According to GGA-PBEsol, Fr2TlScCl6 (Fm-3m) has an electron effective mass of 1.58 electron masses.
According to r²SCAN+D3(BJ), K2SrSnS4 (I-42m) has an electron effective mass of 0.44 electron masses.
At the PBEsol+D3(BJ) level, Ba2GeTe4 (P21/m) (remark: doubtful) shows an electron effective mass of 0.62 electron masses.
According to PBEsol+D3(BJ), Ga2BP3 (P3m1) has an electron effective mass of 0.37 electron masses.
At the r²SCAN level, Na4H4TeS3 (Cm) shows an electron effective mass of 0.28 electron masses.
According to r²SCAN, Y2ScInN4 (P4/mmm) (remark: doubtful: the gap is so narrow that the bands may be inverted) has an electron effective mass of 0.07 electron masses.
According to LDA, LiGeNO (Pmmn) has an electron effective mass of 0.33 electron masses.
At the r²SCAN level, K4Pd2TeSe3 (Cm) (remark: doubtful) shows an electron effective mass of 0.50 electron masses.
According to GGA-PBEsol, AuGaS2 (R-3m) has an electron effective mass of 0.24 electron masses.
According to r²SCAN, HfSn2S4Se2 (P-3m1) has an electron effective mass of 0.45 electron masses.
At the GGA-PBEsol level, SbSO3F (P21/m) shows an electron effective mass of 0.92 electron masses.
At the r²SCAN level, Ge9Si5 (R3m) shows an electron effective mass of 0.26 electron masses.
At the OFR2 level, LiIn3P2Se2 (P-4m2) shows an electron effective mass of 0.11 electron masses.
At the GGA-PBEsol level, Ga4CO4 (I-4) shows an electron effective mass of 0.24 electron masses.
At the HSE level, BeSiSb2 (I-42d) shows an electron effective mass of 0.30 electron masses.
At the GGA-PBEsol level, ordered Sr1.5Ca0.5AuSb (P-4m2) (remark: doubtful) shows an electron effective mass of 0.13 electron masses.
At the LMBJ level, InGa2PAs2 (Cm) shows an electron effective mass of 0.10 electron masses.
At the GGA-PBEsol level, KGaGeSeS3 (P1) shows an electron effective mass of 0.43 electron masses.
According to PBEsol+D3, Li2BeSnTe4 (I-4) has an electron effective mass of 0.47 electron masses.
At the PBEsol+D3(BJ) level, MgIn2SnAs4 (I-42m) (remark: doubtful: the gap is so narrow that the bands may be inverted) shows an electron effective mass of 0.03 electron masses.
According to BEEF-vdW, Cs2SeN2 (R-3m) has an electron effective mass of 1.50 electron masses.
At the LDA level, KLi2P (R-3m) shows an electron effective mass of 0.22 electron masses.
At the TM level, ordered YIn0.5Al0.5S3 (R3) shows an electron effective mass of 0.82 electron masses.
According to TASK, ordered Mg0.5Hg0.5Te0.25Se0.75 (Cm) has an electron effective mass of 0.20 electron masses.